First-principles data

* triclinic Y4Mn5ZrO15 [#1]: r²SCAN+U hole mass (along a) 2.2 m_e, hole mass (at 9° from the normal to the ab plane) 35 m_e
* monoclinic Sb2P5O16 [#7]: DFT (r2SCAN) hole mass (along b) 3.3 m_e, hole mass (at 18° from the normal to the bc plane) 7.1 m_e
* monoclinic C8H4ClN2OTl [#14]: r²SCAN+rVV10 hole mass (along b) 7.9 m_e, hole mass (along a) 16 m_e
* monoclinic K2C4O2S2·2H2O [#14]: r²SCAN+rVV10 hole mass (at 3° from c) 0.37 m_e, hole mass (along b) 2.4 m_e, hole mass (at 3° from the normal to the bc plane) 6.6 m_e
* orthorhombic Cr2O5 [#63]: r²SCAN+U+rVV10 hole mass (along c) 5.4 m_e, hole mass (along a) 11 m_e
* C7H5NO3S [P21/c]: r²SCAN+rVV10 hole mass (along b) 2.2 m_e, hole mass (at 3° from [10−1]) 7.6 m_e, hole mass (at 15° from [101]) 14 m_e
* trigonal SrCaCdF6 [#163]: DFT (r2SCAN) hole mass (in the ab plane) 20 m_e, hole mass (along c) 14 m_e
* rhombohedral LiSr3RuO6 [#167]: DFT (r2SCAN) hole mass (in the ab plane) 8.3 m_e, hole mass (along c) 11 m_e